DFT results

| compound | symmetry | system | theory | remark | result |
|---|---|---|---|---|---|
| Y2Ni2Se | R-3m | (11-20) surface, 7.8 Å film | r²SCAN+rVV10 | doubtful: it includes the strain energy of another functional's geometry | surface energy 1.55 J m⁻² |
| La2PdSi3 | Fmmm | Y substituting for La (next to 4 Pd and 8 Si), 1 in 8 | r2SCAN | - | substitutional energy 0.11 eV |
| RaSrNiWO6 | F-43m | S substituting for O, 1 in 24 | r2SCAN | not the ground state | substitutional energy 3.79 eV |
| La2YMn4Sn4 | Immm, no. 71 | - | PBEsol+DMFT | not the ground state | calculated bandgap energy 0.00 eV |
| Rh8ScSn15 | Imm2 | - | SCAN | - | D(E) averaged from about 0.4 eV below to about 0.4 eV above E_F 0.364 states/eV per atom |
| SrCa3Sc2Ag8Ge6 | Fmm2 | - | HSE06 | doubtful: it includes the strain energy of another functional's geometry | formation enthalpy -0.31 eV/atom |
| Pt3Cu4 | R3m, no. 160 | (11-20) slab, 4.0 Å film | PBEsol | - | calculated bandgap energy 0.00 eV |
| IrCo3Ag3Cu | P-4m2, no. 115 | Zn incorporated on the Ir sublattice (Zn_{Ir}), 1 in 4 | r2SCAN | - | D(E) averaged from about 0.4 eV below to about 0.4 eV above E_F 0.640 states/eV per atom; spin polarization near the Fermi level -60.52 %; total magnetic moment per cell 25.74 μ_B; largest local magnetic moment (spin contribution) 2.070 μ_B |
| La4Cs4SeS3Te4 | R3m, no. 160 | - | PBEsol | - | formation enthalpy -1.66 eV/atom |
| strontium pyrotantalate | Cmcm, no. 63 | As incorporated on the O sublattice (As_{O}) (site 4 of 5), 1 in 28 | r2SCAN | - | average bond length at the dopant site (2 nearest neighbors) 2.723 angstrom; relative change in volume per atom 2.812 % |
| HfTiSe4 | C2/m, no. 12 | - | rev-vdW-DF2 | - | formation enthalpy -1.23 eV/atom |
| Nb15In | Pm-3m | neutral Nb vacancy (site 2 of 4), 32-atom cell, Nb-rich | HSE06 | doubtful: it includes the strain energy of another functional's geometry | formation energy E_f 2.73 eV |
| PdAu2In | P4/mmm, no. 123 | neutral In vacancy (V_{In}), 32-atom cell | PBEsol | - | D(E) averaged from about 0.4 eV below to about 0.4 eV above E_F 0.356 states/eV per atom |
| HfNi2Si2 | I4/mmm, no. 139 | Ag incorporated on the Ni sublattice (Ag_{Ni}), 1 in 10 | PBEsol | - | D(E) averaged from about 0.4 eV below to about 0.4 eV above E_F 0.511 states/eV per atom |
| HfTiNi2 | - | (11-20) film, about 8 Å thick (on the ordered crystal's own axes), with Pd for the outermost Ni | HSE06 | - | E_vac − E_F 4.09 eV |
| NaHfZr2O6 | Cm, no. 8 | - | GAM | doubtful: it includes the strain energy of another functional's geometry | formation enthalpy -2.59 eV/atom |